{"compound": "reaction RhCp(CO)2* → Rh(CO)2* + (Cp)* on Rh(211) precovered with 1.7 (Cp) per nm²", "system": "supercell area of 1.78 nm²", "method": "optB88-vdW//rev-vdW-DF2", "remark": "the same calculation in rev-vdW-DF2 missed its lab check on clean surfaces' barriers; the layer rearranges into a higher form than its reference, and a lower one may exist; an adsorbate's ring lies on the surface, and has nearly left its metal; the search may have missed a lower arrangement of the layer", "transition-state energy relative to the adsorbed reactant [eV]": 0.43}
{"compound": "the reaction Ru(PhEt)(chd)* → Ru(PhEt)* + chd* on Ru(0001) precovered with 3.8 NH per nm²", "system": "1.59 nm² cell, PhEt: ethylbenzene, chd: 1,3-cyclohexadiene", "method": "rev-vdW-DF2", "remark": "this method missed its lab check on clean surfaces' barriers; the path may rise further; only an estimate, as no saddle converged", "transition-state energy relative to the adsorbed reactant [eV]": 1.75, "Ea,app (from the gas-phase reactant) [eV]": 0.44}
{"compound": "dissociation of adsorbed CHCHCCH into adsorbed CHCCHC and H on Ir(100)", "method": "rev-vdW-DF2", "remark": "this method missed its lab check", "transition-state energy relative to the adsorbed reactant [eV]": 0.84}